DFT results

| crystal | system | method | remark | areal density of contacts from the film's O to the electrode's Zr [per nm²] | shortest length of contacts from the film's O to the electrode's Zr [Å] | mean length of contacts from the film's O to the electrode's Zr [Å] | areal density of contacts from the film's Zn to the electrode's Zr [per nm²] | shortest length of contacts from the film's Zn to the electrode's Zr [Å] | mean length of contacts from the film's Zn to the electrode's Zr [Å] |
|---|---|---|---|---|---|---|---|---|---|
| capacitor stack at 0 V (film: wurtzite Zn₀.₆₇Mg₀.₃₃O (0001), both electrodes: Zr (0001)) | 8 cation planes thick, ordered alloy with zigzag chains of the rarer cation, hcp Zr strained to fit the film, single domain, at the interface that the polarization points away from | r²SCAN+rVV10 | not checked against measurements; an interface reacted | 55.1 | 2.16 | 2.27 | 22.0 | 2.81 | 2.94 |